Computed values

ωB97M-V/SMD//B3LYP-D4 predicts that Si–N bond cleavage in Si(NH2)3-NH2 (silicon nitride cluster model) via acid hydrolysis with aqueous H3O⁺ (associative pathway, 3 additional explicit waters, etchant concentration 1 mol/L) (remark: this method missed its lab check) has an electronic energy of the post-reaction complex with respect to the separated reactants of -216.3 kJ/mol. ωB97M-V/SMD//B3LYP-D4 predicts that the aqueous cleavage of the Si-Si bond of SiH-Si across the dimer of a nine-atom cage cut from Si(100) and capped with H (a cluster model of silicon) by F⁻ (associative pathway, 3 additional explicit waters, etchant concentration 1 mol/L) (remark: this method missed its lab check) has an electronic energy of the post-reaction complex with respect to the separated reactants of -84.4 kJ/mol. ωB97M-V/SMD//B3LYP-D4 predicts that the cleavage of the Si–N bond of Si(OH)2-NH in cyclic Si(OH)2NH(SiH2NH)3, a cluster model for silicon nitride, by aqueous OH⁻ (associative pathway, 3 additional explicit waters, etchant concentration 1 mol/L) (remark: this method missed its lab check) has an electronic energy of the post-reaction complex with respect to the separated reactants of -104.6 kJ/mol. ωB97M-V/SMD//B3LYP-D4 gives the H3PO4-assisted Si-Ge hydrolysis step in aqueous etching of SiGe (modeled by the Si(GeH3)(OH)2-GeH3 cluster) (associative pathway, 3 additional explicit waters, etchant concentration 1 mol/L) (remark: this method missed its lab check) an electronic energy of the post-reaction complex with respect to the separated reactants of -134.0 kJ/mol.